Simulation summary

1. S substituting for O near the interface of amorphous HfO₂ on single-layer MoS₂, 0.9 Å from interface 2 in a-HfO₂, coordinated by 3 Hf: r2SCAN+rVV10 (remark: one site in one model; a nearby site is lower; a lower state of another sort isn't counted; includes a wider rearrangement of the stack; not converged with the cell's size; the same calculation in HSE06 missed its lab check) effective correlation energy U (charge +3) -1.40 eV, effective correlation energy U (charge +2) 1.81 eV
2. La-substituted Pbca ZrO₂ (antipolar orthorhombic), La/(all cations) = 6.25%, compensating O vacancy site fraction = 1.56%, in-plane lattice fixed to the polar phase's (001) plane at +1% biaxial strain, most stable orientation of this phase, one Zr₃₀La₂O₆₃ special quasirandom structure: LDA (remark: not checked against measurements) shortest edge of the pseudocubic cell 4.981 Å, middle edge of the pseudocubic cell 5.092 Å, longest edge of the pseudocubic cell 5.291 Å